compound	space group	case	theory	remark	result	measured
Be2Si5N8	P2_1/m, #11	-	r2SCAN meta-GGA	-	density 3.26 g/cm³; energy above competing phases 80 meV/atom; cohesive energy 5.88 eV/atom	-
InAlO3	C2/m, #12	-	r2SCAN meta-GGA	-	shear modulus 73 GPa; Young's modulus 190 GPa	-
marcasite LiO2	Pnnm	-	HSE06 hybrid DFT	-	highest vibration at Γ, without the longitudinal shift, in HSE06 1315 cm⁻¹; scattering efficiency of the strongest Raman line above 50 cm⁻¹ in HSE06 63.6 10⁻⁹ per cm and steradian; scattering efficiency of all the Raman lines above 50 cm⁻¹, longitudinal ones aside, in HSE06 159.3 10⁻⁹ per cm and steradian; share of the strongest Raman line in the spectrum's area, in HSE06 40 %	-
Ra3GaN3	Pnma	-	r2SCAN meta-GGA	-	net moment 0.00 μB per atom	-
2H-molybdenum ditelluride	-	-	optB86b-vdW	-	density 7.67 g/cm³; energy above competing phases -78 meV/atom	density 7.7 g/cm³ (hexagonal, 298 K)
Cd4SnGe2SiAs8	P1, #1	-	r2SCAN+rVV10	-	energy of formation -0.16 eV per atom	-
AgO (silver monoxide)	Pm-3n, #223	(210) face	r2SCAN meta-GGA	perhaps lowered by a distortion	surface energy 0.78 J/m²	-
BaNbO2N	P4mm	-	HSE06 hybrid DFT	-	calculated least direct gap 3.36 eV; density 6.26 g/cm³; energy above competing phases 20 meV/atom	-
La4IrO7(20-1) surface	C2/m, #12	-	r2SCAN meta-GGA	-	work function 3.45 eV	-
BaLa2ZnTe5	I4/mcm, #140	-	r2SCANh	-	volume 33.5 Å³ per atom	-
InGaSe3S2	Cc, #9	-	r2SCAN+rVV10	-	volume 25.1 Å³ per atom	-
CaAl9Bi2Sb7Te	R3m	-	HSE06 hybrid DFT	-	calculated least direct gap 1.28 eV	-